Simulation summary

VRe4B3 [I4/mcm] | DFT-r2SCAN | E_form: -0.3 eV/atom
tetragonal Rb2HgCl4 [I4/mmm] | DFT-HSE06 | calculated bandgap: 2.5 eV
LaMn3N [Pm-3m] | DFT-r2SCAN | net spin moment: 1.8 μ_B/atom
monoclinic CsWMoCl7 [P21] | r2SCAN+U+rVV10 | calculated density: 4.18 g/cc | energy relative to the most stable decomposition products: 25 meV atom⁻¹
Bi2O3 [Fd-3m] | DFT-PBE | calculated density: 8.13 g/cc | energy relative to the most stable decomposition products: 54 meV atom⁻¹ | E_coh: 4.02 eV/atom; vs observed: Bi2O3 (P21/c): cohesive energy 1735.6 kJ/mol, or 3.5977 eV per atom (298.15 K, enthalpy of atomisation at 298 K); Bi2O3 (α, P21/c): density 9.39 g/cm³
orthorhombic BaSiH2 [Pnma] | DFT-r2SCAN | calculated bandgap: 0.1 eV
perovskite YTiO3 | r2SCAN+rVV10 | calculated density: 5.38 g/cc | energy relative to the most stable decomposition products: 10 meV atom⁻¹ | E_coh: 7.16 eV/atom
trigonal Bi4CdTe7 [P-3m1] | r2SCAN+rVV10 | E_form: -0.3 eV/atom
rhombohedral Sr3Mn2As2F4 [R-3m] | DFT-r2SCAN | E_form: -2.7 eV/atom
hexagonal MgPt(CN)2 [P63/mmc] | DFT-r2SCAN | E_form: -0.3 eV/atom
tetragonal Mn2CoAsN [I4/mcm] | DFT-r2SCAN | E_form: -0.3 eV/atom
orthorhombic Ho3Cu4Ge4 [Immm] | DFT-r2SCAN | center of gravity of the occupied Cu d-projected DOS: -3.36 eV
hexagonal YPtP [P-6m2] | DFT-r2SCAN | average volume per atom: 19 A^3/atom
tetragonal Cs2AlVF6 [I4/mmm] | DFT-r2SCAN | calculated Eg^dir: 1.87 eV
monoclinic CsTaO3 [C2/m] | DFT-HSE06 | calculated Eg^dir: 5.17 eV
MnAs [P63/mmc] | r2SCAN+U | net spin moment: 2.0 μ_B/atom; vs observed: saturation moment per atom 1.7 μB (NiAs type, extrapolated to 0 K, magnetization)